Calculated properties

[HSE06 (partly with r2SCAN force constants) + T-matrix] zincblende SiC, Ba_Si, net charge: +2, number of unpaired electrons: 4 (remark: not checked against measurements; the defect's scattering is probably a little low; a charged defect's resonance can depend on the cell's size; leaves out scattering by the defect's spin or reorientation): lowest frequency of resonant phonon scattering, identified from phase shifts, sharp or broad = 3.0 THz